First-principles data

Crystal & Method & Remark & Result \\
\hline
bilayer with PbI$_{2}$ on top of MoSi$_{2}$N$_{4}$ & r2SCAN+rVV10 with HSE06 band edges & this method failed a lab check: barrier for holes & hole barrier from the lower sheet into the upper 0.823 eV \\
rock-salt KI(100) covered by CsCl-type SmRh(100) & r2SCAN+rVV10 & - & shortest distance across 2.86 Å; interface dipole 1.77 eV \\